Computed values

r²SCAN run on low-density amorphous InGaZnO4 (4.75 g/cm³), Zn atom (bonded to 4 O; 3.53 Å from the defect) at an O vacancy (charge +2; the missing O was bonded to 3 In and 1 Ga; nearest metals In at 2.0 Å, Ga at 2.2 Å, In at 2.4 Å, In at 2.8 Å and Zn at 3.5 Å) (remark: such values missed their lab check; a learned potential made the glass) finished: C_Q(⁶⁷Zn) = -18.0 MHz, quadrupole asymmetry parameter η = 0.84